First-principles data

(NH4)2CuCl4·2H2O (No. 136)
functional: r2SCAN+rVV10
hole mass (in the ab plane): 4.7 m_e
hole mass (along c): 9.6 m_e

BaMnCl4 (No. 141)
functional: r2SCAN+U+rVV10
hole mass (in the ab plane): 3.0 m_e

C8H6Cl2Cu2N4 (No. 14)
functional: r2SCAN+rVV10
hole mass (along b): 10 m_e
hole mass (along c): 13 m_e
hole mass (normal to the bc plane): 30 m_e

α-ZnP2O6 (No. 15)
functional: r²SCAN
hole mass (at 14° from c): 3.8 m_e
hole mass (along b): 4.7 m_e
hole mass (at 14° from the normal to the bc plane): 6.2 m_e

KSrBO3 (No. 194)
functional: r²SCAN
hole mass (in the ab plane): 1.5 m_e
hole mass (along c): 14 m_e

K3LiAs2O7 (No. 20)
functional: r²SCAN
hole mass (along c): 10 m_e
hole mass (along a): 30 m_e

C3H7N3O5 (No. 15)
functional: r2SCAN+rVV10
hole mass (along b): 3.2 m_e
hole mass (along c): 7.9 m_e
hole mass (normal to the bc plane): 30 m_e

Ba2TiGe2O8 (No. 100)
functional: r²SCAN
hole mass (in the ab plane): 3.2 m_e

Mg2HgSe3 (No. 9)
functional: r2SCAN+rVV10
hole mass (at 10° from the normal to the ab plane): 0.51 m_e
hole mass (at 10° from a): 1.7 m_e
hole mass (along b): 4.0 m_e

CsNaThCl6 (No. 163)
functional: r2SCAN+rVV10
hole mass (in the ab plane): 18 m_e
hole mass (along c): 16 m_e

CaMnZnH6 (No. 194)
functional: r²SCAN
hole mass (in the ab plane): 0.99 m_e
hole mass (along c): 0.94 m_e

TlIn2TiBr6 (No. 2)
functional: r2SCAN+U+rVV10
hole mass (at 10° from b): 1.1 m_e
hole mass (at 24° from the normal to the bc plane): 1.9 m_e
hole mass (at 11° from the normal to the ab plane): 3.9 m_e

KSnBr2F (No. 11)
functional: r2SCAN+rVV10
hole mass (along b): 0.58 m_e
hole mass (at 8° from [10−1]): 1.6 m_e
hole mass (at 2° from [101]): 5.6 m_e

RaLa2FeS5 (No. 140)
functional: r²SCAN
hole mass (in the ab plane): 9.2 m_e
hole mass (along c): 1.1 m_e

AcGa3(BO3)4 (R32)
functional: r²SCAN
hole mass (in the ab plane): 2.7 m_e
hole mass (along c): 17 m_e

LaPdSbO6 (No. 149)
functional: r²SCAN
hole mass (in the ab plane): 6.4 m_e
hole mass (along c): 2.7 m_e

CsVF5 (No. 15)
functional: r2SCAN+U
hole mass (along c): 34 m_e

La2ZnSnO6 (No. 148)
functional: r²SCAN
hole mass (in the ab plane): 1.5 m_e
hole mass (along c): 1.1 m_e

TlScSeS (No. 160)
functional: r2SCAN+rVV10
hole mass (in the ab plane): 0.72 m_e
hole mass (along c): 0.16 m_e

C8H9NS (No. 14)
functional: r2SCAN+rVV10
hole mass (at 14° from the normal to the ab plane): 3.5 m_e
hole mass (along b): 11 m_e
hole mass (at 14° from a): 12 m_e

Sr2Ti6O11N2 (Cm)
functional: r²SCAN
hole mass (along b): 3.8 m_e
hole mass (at 25° from the normal to the ab plane): 48 m_e

TlSr2AcS4 (No. 10)
functional: r2SCAN+rVV10
hole mass (at 10° from [101]): 0.36 m_e
hole mass (along b): 0.55 m_e
hole mass (at 11° from [10−1]): 1.9 m_e

KNaCrO4 (No. 156)
functional: r²SCAN
hole mass (in the ab plane): 4.5 m_e
hole mass (along c): 11 m_e

GaCrSbO6 (No. 102)
functional: r2SCAN+U
hole mass (in the ab plane): 6.7 m_e
hole mass (along c): 10 m_e